{"formula": "AgBiSn2", "sg": "P2_1/m, No. 11", "xc": "DFT-PBEsol", "lattice constant a [Å]": 4.237, "lattice constant b [Å]": 8.531, "lattice constant c [Å]": 5.932}
{"formula": "ordered PdNiGe1.25Si0.75", "sg": "Pm, No. 6", "case": "Cu substituting for Ni (next to 5 Ge, 3 Ni, 1 Pd and 1 Si), 1 in every 8 substituted", "xc": "DFT-r2SCAN", "density of states within about 0.4 eV of the Fermi level [states/eV per atom]": 0.302}